Simulation summary

We ran PBEsol on PbHg2MgTe2S2 (C2) and found that its ρ_calc is 6.494 g/cm^3, its mean nearest-neighbour distance is 2.619 Å, its lattice parameter a is 8.591 Å, its cell parameter along the b axis is 11.59 Å, its lattice constant c is 6.443 Å and its conventional unit cell angle β is 130.6 deg.
When BaSr2NbSn2O9 (P3m1) is calculated with r2SCAN, the ρ_calc is 6.291 g/cm^3, the mean nearest-neighbour distance is 2.184 Å, the lattice parameter a is 5.807 Å, the lattice constant c is 7.113 Å and the avg. NN distance at the Nb site (6 neighbors) is 2.023 Å.
We ran r2SCAN on Hf2Ta3Rh (R-3m) and found that its ρ_calc is 14.65 g/cm^3, its mean nearest-neighbour distance is 2.829 Å, its lattice parameter a is 5.523 Å, its lattice constant c is 12.91 Å and its avg. NN distance at the Ta site (12 neighbors) is 2.954 Å.
When BaSrBi2S5 (Cm) is calculated with r2SCAN, the ρ_calc is 5.018 g/cm^3, the mean nearest-neighbour distance is 2.816 Å, the lattice parameter a is 14.46 Å, the cell parameter along the b axis is 5.316 Å, the lattice constant c is 8.481 Å and the conventional unit cell angle β is 125.4 deg.
We ran HSE06+D3 on VSbO5 (P4/nmm) and found that its ρ_calc is 4.363 g/cm^3, its mean nearest-neighbour distance is 1.784 Å, its lattice parameter a is 6.717 Å and its avg. NN distance at the Sb site (4 neighbors) is 1.871 Å.
When MgCdZnSe3 (R3m) is calculated with HSE06, the ρ_calc is 4.646 g/cm^3, the mean nearest-neighbour distance is 2.540 Å, the lattice parameter a is 4.192 Å, the lattice constant c is 30.94 Å and the avg. NN distance at the Se site (4 neighbors) is 2.572 Å.
We ran r2SCAN on V4FeMo3 (Fmmm) and found that its ρ_calc is 8.303 g/cm^3, its mean nearest-neighbour distance is 2.579 Å, its lattice parameter a is 6.025 Å, its cell parameter along the b axis is 8.371 Å, its lattice constant c is 8.683 Å and its avg. NN distance at the Fe site (8 neighbors) is 2.610 Å.
When germanium oxide (I-4m2) is calculated with HSE06, the ρ_calc is 3.289 g/cm^3, the mean nearest-neighbour distance is 1.738 Å, the lattice parameter a is 9.081 Å, the lattice constant c is 5.124 Å and the average distance from Ge to its 4 nearest neighbors is 1.740 Å. Measurements on GeO2 (phase not stated) find a density of 4.228 g/cm³ (298 K).
When Au2HgSiTe4 (I-42m) is calculated with r2SCAN, the ρ_calc is 7.597 g/cm^3, the mean nearest-neighbour distance is 2.644 Å, the lattice parameter a is 6.354 Å, the lattice constant c is 12.27 Å and the avg. NN distance at the Si site (4 neighbors) is 2.563 Å.
When Mg2CdZnO4 (I-42m) is calculated with r2SCAN, the ρ_calc is 4.709 g/cm^3, the mean nearest-neighbour distance is 2.004 Å, the lattice parameter a is 4.708 Å, the lattice constant c is 9.239 Å and the avg. NN distance at the O site (4 neighbors) is 2.030 Å.
We ran r2SCAN on Y3Ga2InN6 (C2/m) and found that its ρ_calc is 6.508 g/cm^3, its mean nearest-neighbour distance is 2.190 Å, its lattice parameter a is 10.40 Å, its cell parameter along the b axis is 4.768 Å, its lattice constant c is 6.530 Å and its conventional unit cell angle β is 107.5 deg.
When TiCoIrAl (Pmmm) is calculated with r2SCAN, the ρ_calc is 10.05 g/cm^3, the mean nearest-neighbour distance is 2.589 Å, the lattice parameter a is 2.989 Å, the cell parameter along the b axis is 4.227 Å, the lattice constant c is 4.262 Å and the avg. NN distance at the Ir site (14 neighbors) is 2.768 Å.
When FrScO2 (P63/mmc) is calculated with r2SCAN, the ρ_calc is 7.329 g/cm^3, the mean nearest-neighbour distance is 2.430 Å, the lattice parameter a is 3.393 Å, the lattice constant c is 13.64 Å and the avg. NN distance at the Sc site (6 neighbors) is 2.213 Å.
When RbKMgGeO4 (I-4) is calculated with r2SCAN, the ρ_calc is 3.661 g/cm^3, the mean nearest-neighbour distance is 2.051 Å, the lattice parameter a is 5.732 Å, the lattice constant c is 7.883 Å, the average distance from K to its 4 nearest neighbors is 2.870 Å and the average distance from Rb to its 4 nearest neighbors is 2.796 Å.
When Ga3Al2P3Sb2 (R3m) is calculated with r2SCAN, the ρ_calc is 4.205 g/cm^3, the mean nearest-neighbour distance is 2.422 Å, the lattice parameter a is 4.056 Å, the lattice constant c is 49.85 Å and the avg. NN distance at the Sb site (4 neighbors) is 2.584 Å.
When LaGdGa2Al6 (Amm2) is calculated with PBEsol, the ρ_calc is 5.028 g/cm^3, the mean nearest-neighbour distance is 2.672 Å, the lattice parameter a is 5.931 Å, the cell parameter along the b axis is 5.947 Å, the lattice constant c is 11.19 Å and the average distance from La to its 16 nearest neighbors is 3.357 Å.
We ran PBEsol on Na3LiH4S4 (P1) and found that its ρ_calc is 1.450 g/cm^3, its mean nearest-neighbour distance is 1.805 Å, its lattice parameter a is 5.823 Å and its d_avg (S site to first-shell neighbours) is 1.361 Å.
When Zn2LaInSi (I4mm) is calculated with r2SCAN, the ρ_calc is 6.589 g/cm^3, the mean nearest-neighbour distance is 2.712 Å, the lattice parameter a is 4.388 Å, the lattice constant c is 10.80 Å and the avg. NN distance at the Zn site (8 neighbors) is 2.853 Å.
When NaCa2SbO (P4/mmm) is calculated with r2SCAN, the ρ_calc is 3.761 g/cm^3, the mean nearest-neighbour distance is 2.553 Å, the lattice parameter a is 4.783 Å, the lattice constant c is 4.648 Å and the avg. NN distance at the Sb site (12 neighbors) is 3.351 Å.
When LiScPtSi (F-43m) (+2% (001) biaxial strain) is calculated with r2SCAN, the ρ_calc is 7.596 g/cm^3, the mean nearest-neighbour distance is 2.694 Å, the distance from silicon to the closest atom in its first coordination shell is 2.694 Å, the largest Si–ligand distance in the first coordination shell is 2.694 Å and the strain perpendicular to the (001) plane is -2.036 %.
We ran HSE06 on RbKAg2Te2 (P-3m1) and found that its ρ_calc is 4.868 g/cm^3, its mean nearest-neighbour distance is 3.104 Å, its lattice parameter a is 4.814 Å, its lattice constant c is 10.12 Å and its avg. NN distance at the K site (12 neighbors) is 3.693 Å.
When BaAl2Zn2 (I4/mmm) is calculated with PBEsol, the ρ_calc is 4.969 g/cm^3, the mean nearest-neighbour distance is 2.785 Å, the lattice parameter a is 4.345 Å, the lattice constant c is 11.40 Å and the avg. NN distance at the Zn site (4 neighbors) is 2.643 Å.
When WTiS2Se2 (R3m) is calculated with r2SCAN+rVV10, the ρ_calc is 6.296 g/cm^3, the mean nearest-neighbour distance is 2.458 Å, the lattice parameter a is 3.315 Å, the lattice constant c is 37.72 Å and the avg. NN distance at the Ti site (6 neighbors) is 2.476 Å.
We ran rVV10 on NbIO4F2 (P1) and found that its ρ_calc is 4.463 g/cm^3, its mean nearest-neighbour distance is 1.866 Å, its lattice parameter a is 5.211 Å, its cell parameter along the b axis is 5.465 Å, its lattice constant c is 5.572 Å and its average distance from I to its 4 nearest neighbors is 2.030 Å.